First-principles data

When the reaction Mo((CH3)3CN)2(N(CH3)2)2* → Mo((CH3)3CN)2(N(CH3)2)* + N(CH3)2* on Mo(110) precovered with 3.4 C2H5 per nm² (1.75 nm² surface supercell) is calculated with harmonic transition-state theory on r²SCAN+rVV10//rev-vdW-DF2 (remark: the same calculation in rev-vdW-DF2 missed its lab check on clean surfaces' barriers; the barrier may be too high, as the path starts above the reactants' lowest state; may be too fast, as any rise to the separated fragments isn't counted), the log10 γ (reaction probability per gas-phase collision with the surface, no blocking by the layer, 300 °C) is 0.0. We ran harmonic transition-state theory on rev-vdW-DF2 on SiH2Cl2* dissociation to SiH2Cl* + Cl* over Br-precovered (8.8 nm⁻²), Si-terminated C54-TiSi2(111) (1.36 nm² surface supercell) (remark: this method missed its lab check on clean surfaces' barriers; the layer has a lower arrangement that the search missed; the surface itself rearranges; counts from the reactant's rearranged layer; the top may be too high, as its layer is in a higher form than the reactant's; the search may have missed a lower arrangement of the layer; may include a further rebuilding of the surface; the layer is metastable; only an estimate, as no saddle converged) and found that its log10 γ (reaction probability per gas-phase collision with the surface, no blocking by the layer, 300 °C) is -26.7. When the splitting of surface-bound MoBr4 into surface-bound MoBr3 and one bromine adatom on the (001) face of beta-Mo2N terminated by molybdenum and nitrogen is calculated with harmonic transition-state theory on r²SCAN+rVV10//rev-vdW-DF2 (remark: the same calculation in rev-vdW-DF2 missed its lab check on barriers; it probably has a faster way to split; a reactant or product has no intact minimum), the base-10 logarithm of the reactive sticking coefficient at 300 °C is 0.0. We ran harmonic transition-state theory on r²SCAN+rVV10//rev-vdW-DF2 on the reaction NiCp2* → Ni(cyclo[CCHCHCHCH])(Cp)* + H* on Ni/Si-terminated NiSi(111) precovered with 2.6 H per nm² (1.54 nm² surface supercell) (remark: the same calculation in rev-vdW-DF2 missed its lab check on clean surfaces' barriers; any barrier to entering the layer is left out; may be too fast, as any rise to the separated fragments isn't counted) and found that its log10 γ (reaction probability per gas-phase collision with the surface, no blocking by the layer, 300 °C) is -0.2. When the reaction Ru(PhEt)(chd)* → Ru(cyclo[C(CHCH3)CHCHCHCHCH])(chd)* + H* on Ru(0001) precovered with 5.0 H per nm² (1.59 nm² cell, PhEt: ethylbenzene, chd: 1,3-cyclohexadiene) is calculated with harmonic transition-state theory on rev-vdW-DF2 (remark: this method missed its lab check on clean surfaces' barriers; the search may have missed a lower arrangement of the layer; any barrier to entering the layer is left out; may be too fast, as any rise to the separated fragments isn't counted), the log10 γ (reaction probability per gas-phase collision with the surface, no blocking by the layer, 300 °C) is 0.0. When the reaction CH3OH* → CH2OH* + H* on Ir(111) precovered with 13.6 F per nm² (1.03 nm² cell) is calculated with harmonic transition-state theory on rev-vdW-DF2 (remark: this method missed its lab check on clean surfaces' barriers; any barrier to entering the layer is left out), the log10 γ (reaction probability per gas-phase collision with the surface, no blocking by the layer, 300 °C) is 0.0. We ran harmonic transition-state theory on rev-vdW-DF2 on the surface reaction AlH2(CH3)_ads → AlH(CH3)_ads + H_ads on IrAl(110), Al/Ir termination (remark: this method missed its lab check on barriers) and found that its base-10 logarithm of the reactive sticking coefficient at 300 °C is 0.0. When the reaction Ni(CO)4* → Ni(CO)3* + CO* on Al/Ni-terminated NiAl(110) precovered with 6.4 CO per nm² (0.94 nm² surface supercell) is calculated with harmonic transition-state theory on RPBE//rev-vdW-DF2 (remark: any barrier to entering the layer is left out; may be too fast, as any rise to the separated fragments isn't counted), the log10 γ (reaction probability per gas-phase collision with the surface, no blocking by the layer, 300 °C) is -24.0.